Computed values

Within SevenNet-l3i5+D3(BJ) (machine-learned potential), Zr2S3OI4 in P1 is found to have a bulk modulus of 18 GPa. Within HSE, the neutral manganese vacancy in MgMn2Cl6 in C2/m (36-atom supercell, elemental reference states) (remark: not the ground state; doubtful: it includes the strain energy of another functional's geometry) is found to have a formation energy of 5.47 eV. Within HSE, selenium on the nitrogen site in Hf3Zn3N in Fd-3m (site fraction 1/4) is found to have a substitution energy of 2.87 eV. A neutral Al vacancy (site 2 of 2) in InAl3N4 in Amm2 (32-atom cell) was studied in HSE, where its theoretical widest gap near the Fermi level equals 0.528 eV, its theoretical gap between filled and empty levels equals 0.518 eV, its net spin moment of the cell equals 3 μB and its largest spin moment on one atom equals 0.557 μB. Within EAM (force field), W2Al in P-3m1 is found to have a bulk modulus of 207 GPa. The (110) surface of Sr2OTe in Cmcm (8.1 Å film) was studied in GGA-PBEsol, where its ionization energy equals 4.17 eV. A neutral copper interstitial defect in Ba2ZrTiO6 in Fm-3m (30-atom supercell) was studied in r²SCAN, where its largest shift of a host atom equals 0.486 Å. Ti2Ru3Al in P4/mmm was studied in N12, where its formation energy equals -0.73 eV/atom.